First-principles data

Q: What does HSE06 (relaxed in HSE06) give for H interstitial in amorphous InGaZnO4 (cooling rate 3 K/ps) (remark: a learned potential made the glass; probably too shallow; leaves out levels buried in the valence band)?
A: The σ(occupied KS H level) over sites, q = -1 is 0.17 eV.

Task: estimate the DFT-r2SCAN result for H_i defect in amorphous In-Ga oxide, cation ratio In:Ga = 1:2 (remark: a learned potential made the glass; probably too shallow; leaves out levels buried in the valence band).
Answer: σ(occupied KS H level) over sites, q = -1 0.15 eV

Task: estimate the DD-PBE0 result for interstitial H in amorphous In-Zn oxide (In:Zn = 1:3) (remark: a learned potential made the glass; leaves out levels buried in the valence band; some of its traps are shallow in r2SCAN, and may ionise in a larger cell).
Answer: σ(occupied KS H level) over sites, q = -1 0.23 eV

Task: estimate the HISS result for H_i defect in amorphous In-Zn oxide, cation ratio In:Zn = 5:1 (remark: a learned potential made the glass; leaves out levels buried in the valence band).
Answer: σ(occupied KS H level) over sites, q = -1 0.18 eV

Task: estimate the HSE06 (relaxed in HSE06) result for interstitial H in amorphous In-Ga-Zn-O with an In:Ga:Zn atomic ratio of 2:1:2 (remark: a learned potential made the glass; probably too shallow; leaves out levels buried in the valence band).
Answer: σ(occupied KS H level) over sites, q = -1 0.20 eV

Task: estimate the HISS result for interstitial H in amorphous In-Ga-Zn oxide (In:Ga:Zn = 2:1:3) (remark: a learned potential made the glass; leaves out levels buried in the valence band).
Answer: σ(occupied KS H level) over sites, q = -1 0.24 eV